Simulation summary

At the r2SCAN meta-GGA level, lead molybdate (PbMoO$_{4}$) [I4$_{1}$/amd, #141] shows a largest principal effective mass of holes of 1.07 m₀, a splitting between the top two valence bands at the VBM of 1.28 eV, a minimum interband spacing to the next-higher band over near-edge electron states of 0.51 eV and a smallest energy separation to the next band among states near the valence band maximum of 1.10 eV. At the r2SCAN+rVV10 level, In$_{3}$Se$_{3}$Br [P3m1, #156] shows a largest principal effective mass of holes of 2.64 m₀, a splitting between the top two valence bands at the VBM of 0.75 eV, a minimum interband spacing to the next-higher band over near-edge electron states of 0.96 eV, a smallest energy separation to the next band among states near the valence band maximum of 0.61 eV and a mean in-plane effective mass of electrons m$_{e}$* of 0.16 m₀. At the r2SCAN meta-GGA level, Ca$_{3}$SbN [R-3m, #166] shows a largest principal effective mass of holes of 0.48 m₀, a splitting between the top two valence bands at the VBM of 0.23 eV, a minimum interband spacing to the next-higher band over near-edge electron states of 0.00 eV, a smallest energy separation to the next band among states near the valence band maximum of 0.18 eV, an abs(E$_{c}$↑ − E$_{c}$↓) of 0.00 eV and an energy separation between the VBM and the opposite-spin valence band edge of 0.00 eV. At the r2SCAN meta-GGA level, kesterite-type CZTS shows a largest principal effective mass of holes of 0.90 m₀, a splitting between the top two valence bands at the VBM of 0.07 eV, a minimum interband spacing to the next-higher band over near-edge electron states of 1.58 eV, a smallest energy separation to the next band among states near the valence band maximum of 0.00 eV, an abs(E$_{c}$↑ − E$_{c}$↓) of 0.00 eV and an energy separation between the VBM and the opposite-spin valence band edge of 0.00 eV. In the lab, SnSe (orthorhombic, Pnma) shows a hole mass of 0.15 m_e (density-of-states). At the r2SCAN meta-GGA level, SnSe [C2/m] shows a largest principal effective mass of holes of 0.76 m₀, a splitting between the top two valence bands at the VBM of 0.40 eV, a minimum interband spacing to the next-higher band over near-edge electron states of 2.03 eV, a smallest energy separation to the next band among states near the valence band maximum of 0.22 eV and an average effective mass of the heavier carrier of 0.30 m₀. According to r2SCAN+D4, gold(I) iodide (AuI) [P4$_{2}$/ncm, #138] has a largest principal effective mass of holes of 3.98 m₀, a DOS effective mass m$_{d}$* for holes of 1.22 m₀, a splitting between the top two valence bands at the VBM of 0.00 eV and a smallest energy separation to the next band among states near the valence band maximum of 0.00 eV. At the r2SCAN+rVV10 level, NaMnP [P4/nmm] shows a largest principal effective mass of holes of 19.65 m₀, a splitting between the top two valence bands at the VBM of 0.00 eV, a minimum interband spacing to the next-higher band over near-edge electron states of 0.00 eV and a smallest energy separation to the next band among states near the valence band maximum of 0.00 eV. At the r2SCAN meta-GGA level, Mn$_{2}$SnS$_{4}$ [Cmmm, #65] shows a largest principal effective mass of holes of 1.29 m₀, a splitting between the top two valence bands at the VBM of 0.18 eV, a minimum interband spacing to the next-higher band over near-edge electron states of 1.66 eV and a smallest energy separation to the next band among states near the valence band maximum of 0.08 eV.